Simulation summary

* rhombohedral Zn$_{3}$MgSi$_{4}$N$_{8}$ (No. 166): GGA-PBEsol (remark: doubtful: it includes the strain energy of another functional's geometry) energy of mixing ΔE$_{mix}$ (reference states: ZnSiN$_{2}$ and MgSiN$_{2}$, both in space group R$\bar{3}$m) -7.495 meV per atom